DFT results

| formula | space group | system | method | remark | result |
|---|---|---|---|---|---|
| Ta3Ti2C3Si2 | R3m | - | PBEsol | - | electronic DOS in a window of about ±0.2 eV centered on the Fermi energy 0.574 states/eV per atom |
| intermetallic MnPt₃ | #123 | - | PBE | not the ground state | calculated band gap Eg 0.00 eV |
| copper silver oxide CuAg₇O₄ | #166 | (101̄0) in-plane biaxial strain of -2% | CHGNet 0.3.0 (machine-learned potential) | - | E_strained − E_unstrained 0.673 meV per atom; half-trace of the in-plane stress tensor (compression negative) -0.257 GPa |
| barium zirconium tin oxide Ba₂ZrSnO₆ | #123 | (110) in-plane biaxial strain of +2.4% | PBEsol | - | E_strained − E_unstrained 15.35 meV per atom; half-trace of the in-plane stress tensor (compression negative) 7.090 GPa |
| MoTe₂ (molybdenum(IV) telluride) | #11 | (001) in-plane biaxial strain of -2.4% | r2SCAN+rVV10 | - | electronic DOS in a window of about ±0.4 eV centered on the Fermi energy 0.296 states/eV per atom |
| SbGaS2Te | Imm2 | at 4 GPa | r2SCAN+D3(BJ) | doubtful: the gap is so narrow that the bands may be crossed or inverted | calculated band gap Eg 0.10 eV |
| vanadium cobalt silicide VCoSi | #62 | - | r2SCAN | - | electronic DOS in a window of about ±0.4 eV centered on the Fermi energy 0.673 states/eV per atom |
| TaSi₃C₂Ge₂ | #156 | - | LDA | doubtful: it includes the strain energy of another functional's geometry | formation energy per atom 0.20 eV/atom |